Calculated properties

Formula & Space group & Method & Remark & Result \\
\hline
rhombohedral Zr3S2Se4 & R3, rhombohedral & vdW-DF-C09 & - & hole eff. mass (directional harmonic avg.) 0.601 m_e \\
YHTeSe & Pm & r2SCAN+D3(BJ) & - & hole eff. mass (directional harmonic avg.) 0.391 m_e; max. Γ phonon freq. (computed cell) 2371 cm^-1; energy relative to the composition-weighted average of YHSe2 and YHTe2 in their P21/m forms 24.43 meV/atom \\
orthorhombic Al2Ga2SbAs3 & Pmm2, orthorhombic & optB88-vdW & - & hole eff. mass (directional harmonic avg.) 0.083 m_e \\
rhombohedral Zn3ScAlS6 & R3m, rhombohedral & LDA+U & - & hole eff. mass (directional harmonic avg.) 1.145 m_e \\
monoclinic PoCl & C2/m, monoclinic & r2SCAN+D3(BJ) & doubtful & hole eff. mass (directional harmonic avg.) 1.544 m_e \\
triclinic H2InI2Br3 & P1, triclinic & r2SCAN+D4 & doubtful & hole eff. mass (directional harmonic avg.) 1.370 m_e \\
rhombohedral Li4BaBi2 & R-3m, rhombohedral & MVS & - & hole eff. mass (directional harmonic avg.) 0.344 m_e \\
rhombohedral Mg3Al2Se6 & R3, rhombohedral & optB86b-vdW & - & hole eff. mass (directional harmonic avg.) 1.516 m_e \\